Calculated properties

r2SCAN gives the point defect V_Al⁰ (site 1 of 4) in GaAl₂N₃ [P3m1] (48 atoms per supercell) a net spin magnetisation per cell of 3 μ_B and a maximum atom-resolved spin moment of 0.553 μ_B. PBEsol gives the point defect Se_N (next to 6 Al) in ordered Al₀.₇₅Ga₀.₂₅N [Pm3̄m] (site fraction 1/16) (remark: doubtful) a net spin magnetisation per cell of 0.339 μ_B and a maximum atom-resolved spin moment of 0.018 μ_B.